| Compound | Space group | Case | Method | Remark | Electron affinity (EA) [eV] |
|---|---|---|---|---|---|
| SrPtPoO6 | P312, no. 149 | (11-20) slab, 8.1 Å thick layer | HISS | - | 5.60 |
| Na2TlAs | P21/m, no. 11 | (010) slab, 9.1 Å thick layer | HISS+SOC | - | 2.82 |
| CaMnCl6 | C2 | sheet, 2 layers | r2SCAN+rVV10 | - | 6.47 |
| Li2Ba2SbBi | P-6m2, no. 187 | (11-20) slab, 4.9 Å thick layer | LDA | - | 2.40 |
| YMoN3 | P21/m, no. 11 | (110) slab, 6.0 Å thick layer | HISS+SOC | - | 3.38 |
| In5NP2As2 | Cm, no. 8 | (010) slab, 6.1 Å thick layer | HSE06 | - | 4.02 |
| In4S2Se3Te | Pm, no. 6 | isolated sheet, layer number N = 1 | SG4 | doubtful | 5.25 |
| YSc2N3 | P4/nmm, no. 129 | (100) slab, 9.8 Å thick layer | vdW-DF-cx | - | 2.72 |
| SnTeS4 | Pmn21, no. 31 | isolated sheet, number of layers: 2 | TASK | - | 4.80 |
| In2Ga2Se3Te | Pm, no. 6 | isolated sheet, number of layers: 2 | r2SCAN+D3(BJ) | doubtful | 4.41 |
| Cu2HgGeSSe3 | Cm, no. 8 | (010) slab, 4.0 Å thick layer | LDA | - | 4.79 |
| KNaTeBr6 | P312, no. 149 | (11-20) slab, 11.0 Å thick layer | PBEsol | - | 5.08 |
| PtS2 | Fd-3m | (001) surface, 10.0 Å film | HLE17 | - | 6.59 |
| Al2Ge2O7 | P21/c | (010) surface, 14.4 Å film | HSE06 | - | 4.05 |
| Co2V2O7 | C2/m, no. 12 | (010) slab, 8.5 Å thick layer | r2SCAN+rVV10 | - | 4.95 |
| double perovskite MgLa2PtO6 | - | (010) slab, 8.5 Å thick layer | r2SCAN | - | 4.61 |
| Al5As3Sb2 | Cm, no. 8 | (010) slab, 6.2 Å thick layer | r2SCAN | - | 4.95 |
| YFBr2 | P63/mmc, no. 194 | isolated sheet, layer number N = 1 | r2SCAN+D3(BJ) | - | 3.39 |
| Li2TaO3 | C2/m, no. 12 | (010) slab, 8.8 Å thick layer | WC | - | 2.81 |
| YBr3 | R-3, no. 148 | isolated sheet, layer number N = 1 | rVV10 | - | 3.63 |
| Pb2CdSe2Te | Immm | (010) surface, 9.1 Å film | HSE06 | doubtful: this k-mesh is coarse for a metal | 3.73 |
| Ga2TeS | C2/m, no. 12 | isolated sheet, number of layers: 2 | rVV10 | - | 4.58 |
| Cd5S2Se3 | I-4m2, no. 119 | (100) slab, 8.5 Å thick layer | r2SCAN | - | 4.20 |
| RbNbCl6 | R-3, no. 148 | (11-20) slab, 4.7 Å thick layer | PBEsol | - | 5.08 |